1. H₁₂Si₁₀₈ model of a-Si:H with 10% H, reaction Si-Si + HCl → Si-Cl + H-Si of one molecule with one Si-Si bond, at one 2.29 Å bond picked for a low transition state, with the attacked Si bonded to 4 Si, and the leaving Si to 4 Si at angles of 62°, 111° and 138° to the bond, in the product: r2SCAN+rVV10 (remark: a learned potential made the glass; other bonds change too; the attacked bond doesn't fully break) r(Si_attacked···Si_leaving) 2.69 Å, distance of the molecule's chlorine atom from the attacked silicon atom 2.14 Å, distance between the Cl of the molecule and the transferred H 2.49 Å, distance between the leaving-group silicon and the transferring hydrogen 1.62 Å